First-principles data

[B2GP-PLYP-D3(BJ)//ωB97X-D3(BJ)] gaseous HfCl2(OMe), name: dichloro(methoxo)hafnium (remark: not checked against measurements): IP_vert = 7.34 eV, IE_ad = 7.09 eV, vertical electron affinity = 0.92 eV, AEA = 0.95 eV, anion vertical electron detachment energy (VEDE) = 1.04 eV
[DFT (PBEsol)] Pca2₁ ZrO2 with 6.25% Be on cation sites, compensated by vacancies on 3.12% of O sites, stress-free, one quasi-random Zr30Be2O62 cell (remark: not checked against measurements): cell length a = 5.252 Å, cell parameter b = 5.047 Å, unit-cell parameter c = 5.084 Å
[r²SCAN + T-matrix and Boltzmann transport] alpha-Ga2O3 (space group R-3c), interstitial Fe, charge +2, 4 unpaired electrons, no free-carrier scattering, 1e20 defects/cm³, 300 K, relaxation-time approximation (remark: this method missed its lab check on dopants that give free carriers; the defect's scattering is probably a little low; leaves out scattering by the defect's spin or reorientation): upper cutoff frequency for 50% of the cumulative phonon thermal conductivity = 2.2 THz, phonon MFP Λ at κ_cum/κL = 50% = 64 nm
[LC-ωPBE-D3(BJ)/SMD//B3LYP-D4] aqueous silicon–hydrogen bond oxidation in the Si(SiH3)F2–H cluster model of Si with HO2⁻ as the oxidant, 3 further explicit waters, etchant at 1 mol/L, multistep oxidation (remark: this method missed its lab check; no saddle was found, so a constrained structure stands in for it): ΔG of TS1 for Si-O bond formation at 25 °C with respect to the separate reactants = 17.4 kJ mol⁻¹